Computed values

Formula, System, Method, Remark, Co 2p3/2 BE shift from the substrate signal [eV], "Co 2p3/2 core-level shift excluding final-state screening, relative to the same line of the substrate [eV]", Final-state term of ΔEB(Co 2p3/2) relative to the substrate peak [eV]
adsorbate-free (111) surface of CoSi2 with Si/Co/Si as its top three atomic layers, "Co atom (bonded to 4 C and Co, and to Si of the surface) of intact adsorbed Co2(CO)8, coverage 0.91 × 10¹⁴ cm⁻²", r2SCAN ΔSCF on r2SCAN+rVV10 geometries, "its lab check passed, but had no case like this; at best metastable, as a reacted form is lower; less sure for a transition metal in a compound", 1.85, 1.83, 0.02
bare Co(0001) surface, "surface Co atom (bonded to 9 Co, and to C and O of the adsorbate; level with the adsorbate-free surface's top heavy atom; one of 2 alike) beside intact adsorbed CoCp(CO)2, coverage 1.19 × 10¹⁴ cm⁻²", r2SCAN ΔSCF on r2SCAN+rVV10 geometries, "its lab check passed, but had no case like this; about the mean of a spin-split line", -0.02, -0.09, 0.07